formula & case & method & average DOS within approximately ±0.2 eV of the Fermi level [states/eV per atom] \\
\hline
Ta$_4$Au & (001)-oriented film, about 11 Å thick ({110} on the underlying cubic axes) & DFT-r2SCAN & 0.796 \\